Calculated properties

A 2D sheet of PtTiSe<sub>2</sub>Te<sub>2</sub> (uniaxial strain ε<sub>xx</sub> = +4%, x ∥ shortest lattice vector) was studied in r²SCAN, where its lattice constant a equals 3.895 Å, its lattice constant b equals 6.223 Å, its mean distance to the nearest neighbour equals 2.589 Å, its height between the outermost atoms equals 3.374 Å, its shortest distance from Ti to its first shell of neighbours equals 2.525 Å and its longest distance from Ti to its first shell of neighbours equals 3.361 Å.
Within rev-vdW-DF2, GeSi<sub>2</sub>C<sub>3</sub> (P3m1, #156) is found to have a lattice constant a of 2.777 Å, a lattice constant c of 10.47 Å, a density of 3.914 g/cm³ and a mean distance to the nearest neighbour of 1.833 Å.
Experimentally, Ni3Al (Pm-3m) has a = 3.56 Å (L12, no ternary addition) and a density of 7.5 g/cm³. Within GGA-PBEsol, γ′-trinickel aluminide (Pm-3m, #221) is found to have a lattice constant a of 3.519 Å, a density of 7.739 g/cm³, a mean distance to the nearest neighbour of 2.488 Å, a shortest distance from Ni to its first shell of neighbours of 2.488 Å and a longest distance from Ni to its first shell of neighbours of 2.488 Å.
Within PBE+U, LaTbFeO4 (Cmc21) is found to have a lattice constant a of 5.443 Å, a lattice constant b of 12.23 Å and a lattice constant c of 5.837 Å.
Within GGA-PBE, NiPdPt<sub>2</sub>Si<sub>4</sub> (Pm, #6) (biaxial ε<sub>∥</sub> = +2.4%, (100) plane) is found to have a lattice constant a of 5.392 Å, a lattice constant b of 3.628 Å, a lattice constant c of 6.115 Å, a density of 9.267 g/cm³, a mean distance to the nearest neighbour of 2.411 Å and a shortest distance from Si to its first shell of neighbours of 2.369 Å.
Within GGA-PBE, Co<sub>12</sub>Ti<sub>2</sub>P<sub>7</sub> (P-6, #174) is found to have a lattice constant a of 8.851 Å and a lattice constant c of 3.489 Å.
Within GGA-PBEsol, Mo<sub>2</sub>WN<sub>3</sub> (P-3m1, #164) (biaxial ε<sub>∥</sub> = +1.6%, (0001) plane) is found to have a lattice constant a of 2.878 Å, a lattice constant c of 16.88 Å, a density of 11.46 g/cm³, a mean distance to the nearest neighbour of 2.171 Å, a shortest distance from Mo to its first shell of neighbours of 2.165 Å and a longest distance from Mo to its first shell of neighbours of 2.193 Å.
Within rev-vdW-DF2, MoSeTe (P-6m2) (-1% biaxial strain in the (0001) plane) is found to have a lattice constant a of 3.383 Å, a lattice constant c of 27.20 Å, a density of 7.453 g/cm³, a mean distance to the nearest neighbour of 2.618 Å, a shortest distance from Te to its first shell of neighbours of 2.707 Å and a longest distance from Te to its first shell of neighbours of 2.715 Å.